Computed values

Calculations on a •N≡Si2Ga dangling bond with an added H, near the interface of Si3N4 on polar-face GaN (amorphous Si3N4 on GaN(0001) (Ga face), interface no. 1, 1.3 Å from the interface into the Si3N4) with r2SCAN meta-GGA (remark: one site in one model; shallow levels aren't counted; a lower structure may be missing; a form with H as a separate proton is probably lower) yield a lowest-energy charge state over the entire GaN bandgap of 0.00 e.
With HSE06 hybrid DFT, we obtain for a carbon dopant on a zinc site in ordered ZnSe0.25S0.75 (space group P-43m, No. 215) (ordered compound, μ_i set to the pure elements) (remark: not checked against measurements) a formation energy (E_F = E_g/2) of 6.57 eV, an equilibrium charge state for a mid-gap Fermi level of 1 e, an energy of formation for net charge +2 with the electron chemical potential at the VBM of 4.08 eV, an energy of formation for net charge +1 with the electron chemical potential at the VBM of 5.06 eV, an energy of formation for net charge -1 with the electron chemical potential at the VBM of 8.55 eV and an energy of formation for net charge -2 with the electron chemical potential at the VBM of 11.11 eV.
Calculations on a free-standing SnO2(110) thin film (rutile, P42/mnm, 4 cation layers) (2×1 supercell of 43 Å², on each face 1 O sites each replaced by 2 F) with r2SCAN on r2SCAN+rVV10 geometries (remark: not checked against measurements) yield a surface energy σ (mean of both faces, relative to the crystal and free HF and H2O at 0 K) of 0.51 J m⁻², a relative energy with respect to bulk rutile (P42/mnm) and isolated HF and H2O molecules at 0 K of 171.1 meV per cation, a surface reaction energy for HF on the bare film, per O swapped for 2 F with H2O eliminated (negative if downhill) of -2.129 eV and a size of the vacuum-level shift from one face to the other of 0.00 eV.
With r2SCAN meta-GGA, we obtain for cleavage through a sheet of Rh on Ru sites in the (0001) plane of Ru (space group P63/mmc) (3.95 Rh per nm² or 1 per 4 primitive cells of the plane, neutral cell, cut between atomic planes 2.13 Å apart) (remark: not checked against measurements) a change in work of separation per Rh solute atom vs. the undoped crystal, without surface relaxation of -0.42 eV, an ideal cleavage strength (rigid separation) of 38.2 GPa and a relative change in peak traction with respect to the pure crystal of -3.5 %.